Computed values

| Crystal | Symmetry | Case | Method | net magnetic moment μ [μB/atom] |
|---|---|---|---|---|
| O<sub>3</sub>PbRu | Pm-3m, #221 | P = 7.5 GPa | HSE06 | 0.40 |